First-principles data

r2SCAN gives Nb1 O6 Rb2 Sb1 (space group Fm-3m, no. 225) a m$_e$* of 0.34 m_e.
r2SCAN gives tantalum vanadium oxide (Ta$_3$VO$_{10}$) (space group Amm2, no. 38) (remark: doubtful: the cell's symmetry or starting geometry may have kept it from a lower structure) a m$_e$* of 1.52 m_e.